Task: estimate the r²SCAN result for Au2Ag3Ba8 (Cmmm, orthorhombic).
Answer: resistivity–mean free path product along the worst axis 31.1 ×10⁻¹⁶ Ω m² and spin polarization P of the electric current 7 %

Task: estimate the r²SCAN result for ZrIrAs (Imm2).
Answer: NN Ir–As separation 2.42 Å and NN Zr–As separation 2.83 Å

Task: estimate the r2SCAN+rVV10 result for Ca2N (R-3m, rhombohedral).
Answer: resistivity–mean free path product along the worst axis 311 ×10⁻¹⁶ Ω m²

Q: What does r2SCAN+U give for AgPuSnCl6 (P-31c)?
A: The volume per atom is 28.8 A^3/atom.

Task: estimate the r2SCAN+rVV10 result for Y3Te2S2 (C2/m, monoclinic).
Answer: L* (CIELAB colour) 56, CIE a* -7, CIELAB b* -3 and C*_ab 8

Q: What does r²SCAN give for Ag2PtRhBa6 (P21/c, monoclinic)?
A: The NN Ba–Rh separation is 3.05 Å, the NN Ba–Pt separation is 3.12 Å and the NN Ba–Ag separation is 3.42 Å.

Task: estimate the r²SCAN result for InZn3La2 (Fmmm, orthorhombic).
Answer: enthalpy of formation -0.46 eV per atom

Q: What does r2SCAN+rVV10 give for CH5MnO4P (Pnma, orthorhombic)?
A: The volume per atom is 9.8 A^3/atom.

Q: What does r²SCAN give for AuCu4Pd15 (P4/mmm, tetragonal)?
A: The L* (CIELAB colour) is 85, the CIE a* is 1, the CIELAB b* is 2 and the C*_ab is 3.

Task: estimate the HSE result for OsK2Cs2O4 (C2/m, monoclinic).
Answer: theoretical E_g^dir 2.01 eV

Task: estimate the r²SCAN result for Y2MgAu4Al3 (P-4m2).
Answer: elastic tensor component C11 139 GPa, elastic tensor component C12 70.2 GPa, elastic tensor component C13 88.1 GPa, elastic tensor component C33 143 GPa, elastic tensor component C44 31.2 GPa and elastic tensor component C66 31.1 GPa

Task: estimate the r²SCAN result for La2RhGe3 (Pmm2).
Answer: reflectance at a wavelength of 450 nm 47 %, reflectance at a wavelength of 550 nm 53 %, reflectance at a wavelength of 633 nm 52 % and reflectance at a wavelength of 650 nm 53 %

Q: What does r2SCAN+rVV10 shifted to the HSE06 gap give for SrS3 (Aea2, orthorhombic)?
A: The refractive index n (λ → ∞) is 2.25, the electronic dielectric constant is 5.05, the n at 589 nm is 2.40, the zero-frequency electronic birefringence Δn(0) is 0.118, the Δn(589 nm) is 0.116 and the direct absorption edge (α = 1 μm⁻¹) is 2.45 eV.

Task: estimate the r²SCAN result for Ti4C2As (Cmcm).
Answer: density of states at the Fermi energy 0.37 per eV per atom

Q: What does r2SCAN+rVV10 give for SnPuNa2Te4 (P2/m, monoclinic)?
A: The magnitude of the Pu spin magnetic moment with spin-orbit coupling is 4.62 μB and the total m_s (with SOC) is 0.02 μB per formula unit.

Task: estimate the r²SCAN result for MnMoGe (I4/mmm, tetragonal).
Answer: electron occupation of the 4p subshell per germanium atom 3.0 and occupied Ge 4p band centre relative to E_F -4.11 eV